V₃CoIr₂ [#12]
functional: GGA-PBEsol
remark: doubtful: the cell and its end members may not have kept one structure
VIr–VCo mixing energy (P4/mmm endmembers as reference): -2.792 meV atom⁻¹